DFT results

Crystal  Space group  System  Method  Result
Co₂TaZr(001) slab  Pmmn, no. 59  no spin  PBEsol  work function 3.67 eV
Co8NiPd  P4/m  -  r2SCAN  density 9.23 g/cm³; energy above competing phases 53 meV/atom; cohesive energy 4.62 eV/atom; states at Fermi level 0.86 per eV per atom
CoGeNS₂  Pmn2₁, no. 31  -  PET-MAD, harmonic, on a structure that the potential relaxed and DFT didn't  lowest optical phonon at Γ (negative if imaginary) by a learned potential 78 cm⁻¹; highest phonon at Γ without the LO shift by a learned potential 732 cm⁻¹; lowest phonon among the waves that double the cell (negative if imaginary) by a learned potential 43 cm⁻¹; most imaginary phonon (negative, or 0 if there is none) by a learned potential 0 cm⁻¹; top of the phonon spectrum by a learned potential 770 cm⁻¹; mean phonon frequency by a learned potential 329 cm⁻¹
Ta₁₁CrN₁₂  P6̄2m, no. 189  -  PBEsol+DMFT at 600 K  magnetic ions' share of the states at the poorer edge of the gap by DMFT, taken as 0 if there is no gap or a wide band sets it 0.00 %